{"compound": "NaRh3Ga2", "space_group": "P6/mmm", "method": "r2SCAN", "average volume per atom [Å^3/atom]": 16.9}
{"compound": "half-Heusler ZrPdGe", "space_group": "F-43m", "method": "r2SCAN", "average volume per atom [Å^3/atom]": 19.2}
{"compound": "CaZrTiN3", "space_group": "P3m1", "method": "r2SCAN+rVV10", "average volume per atom [Å^3/atom]": 11.8}
{"compound": "Ruddlesden–Popper Sr3V2O7", "method": "r2SCAN+U", "average volume per atom [Å^3/atom]": 12.6}
{"compound": "Cu8Co7AlO16", "space_group": "R-3m", "method": "r2SCAN+U", "average volume per atom [Å^3/atom]": 9.8}
{"compound": "CsPrS2", "space_group": "R-3m", "method": "r2SCAN+rVV10", "average volume per atom [Å^3/atom]": 31.4}
{"compound": "Hf2RhIr", "space_group": "Cmcm", "method": "LDA", "average volume per atom [Å^3/atom]": 17.1}
{"compound": "Ba4MgSb3O12", "space_group": "Im-3m", "method": "r2SCAN", "average volume per atom [Å^3/atom]": 14.1}